When 1T-tantalum disulfide is calculated with LDA+SOC, the density of states N(E) averaged over approximately EF ± 0.2 eV is 0.540 states/eV per atom and the average Fermi velocity is 4.942 10⁵ m/s. We ran r²SCAN+D3(BJ) on BiSe2 (bismuth diselenide) (C2/m, No. 12) and found that its directional harmonic mean hole mass ⟨1/mh*⟩⁻¹ is 0.245 mₑ. When Al6N2P3As (P3m1, No. 156) (at a pressure of 8 GPa) is calculated with LDA, the reflectivity at 589 nm is 27.44 %, the refractive index n (λ = 589 nm) is 3.195, the optical constant k at λ = 589 nm is 0.127, the refractive index n (λ = 193 nm) is 1.875 and the optical constant k at λ = 193 nm is 2.676. We ran HSE06 on MgPb5SeTe5 (P3m1, No. 156) and found that its mean atomic volume is 32 Å^3/atom.